Computed values

Compound, Space group, Method, Result
C14H14CuN4O8, P-1, r²SCAN+rVV10, calculated minimum vertical gap between the valence and conduction bands 2.60 eV
Rb2Mn2C12O12·2H2O, P2_1/c, r²SCAN+rVV10, formation enthalpy -1.14 eV per atom
Mg5Al9 intermetallic, R-3m, DFT (r2SCAN), absorptive part of the interband relative permittivity at 3 eV 7.5; absorptive part of the interband relative permittivity at 5 eV 1.7
strontium manganese cobalt arsenide SrMnCoAs2, I-4m2, DFT (r2SCAN), "plasma energy ħω_p 0.66 eV; rms electron group velocity at EF 1.62 ×10⁵ m/s; electrical resistivity times electron MFP 222 ×10⁻¹⁶ Ω m²; plasma frequency along the direction where it is lowest 0.59 eV; ωp,max 0.78 eV; figure of merit ρλ along the optimal transport axis 209 ×10⁻¹⁶ Ω m²"
CdZnSe2, Cm, r²SCAN+rVV10, single-crystal elastic constant C46 6.7 GPa
KPuH2Br8, P-1, r²SCAN+rVV10, energy above the convex hull 62 meV per atom; cohesive energy Ec 2.80 eV per atom; density 4.10 g/cm³; E_form (SOC) -1.058 eV per atom
BaSnF4, Amm2, hybrid DFT (HSE06), calculated electronic band gap 4.27 eV
Zr3PtCu2Al3 intermetallic, P-62m, DFT (r2SCAN), absorption cross section per unit volume of a small sphere in water from 400 to 700 nm 15 μm²/μm³; absorption cross section per unit volume of a small sphere in water from 700 to 1350 nm 5.0 μm²/μm³
monoclinic zinc metasilicate pyroxene, -, DFT (r2SCAN), K/μ 1.67; longitudinal sound velocity 6.07 km/s; shear-wave speed cs 3.50 km/s; average sound speed v_avg 3.89 km/s; θ_Debye 519 K; minimum lattice contribution to the thermal conductivity 1.5 W/m·K
palladium chromium tin oxide PdCrSnO6, P4_2nm, hybrid DFT (HSE06), calculated electronic band gap 2.26 eV
LiNbO3-type LiReO3, -, DFT (r2SCAN), unsigned quadrupole coupling constant (QCC) of Re 291 MHz; maximum rhenium nuclear quadrupole resonance (NQR) frequency 80.5 MHz; principal EFG component Vzz at the O site 5.43 ×10²¹ V/m²; EFG asymmetry parameter η at the O site 0.22; unsigned quadrupole coupling constant (QCC) of O 3.36 MHz; maximum oxygen nuclear quadrupole resonance (NQR) frequency 1.00 MHz
Ta3Rh4In, Pmma, DFT (r2SCAN), electron occupation of the 5d subshell per tantalum atom 3.8; mean energy of the filled tantalum 5d states measured from the Fermi level -2.90 eV; electron occupation of the 4d subshell per rhodium atom 8.3; mean energy of the filled rhodium 4d states measured from the Fermi level -3.21 eV; electron occupation of the 5s subshell per indium atom 1.1; mean energy of the filled indium 5s states measured from the Fermi level -7.18 eV
silver zirconium sulfide AgZr3S6, R-3, DFT (r2SCAN), worst-axis resistivity scaling figure of merit ρ0 × λ 152 ×10⁻¹⁶ Ω m²
TlCO3, R-3, DFT (r2SCAN), principal EFG component Vzz at the C site 2.84 ×10²¹ V/m²; EFG asymmetry parameter η at the C site 0.00; principal EFG component Vzz at the O site 11.9 ×10²¹ V/m²; EFG asymmetry parameter η at the O site 0.98; unsigned quadrupole coupling constant (QCC) of O 7.38 MHz; maximum oxygen nuclear quadrupole resonance (NQR) frequency 1.96 MHz
rubidium cobalt platinum selenide Rb2CoPt2Se4, C2/m, r²SCAN+rVV10, ⟨μ_spin(Co)⟩ including induced moments 1 Bohr magnetons
Na4Al3Ge3O12I sodalite, -, DFT (r2SCAN), B0 58 GPa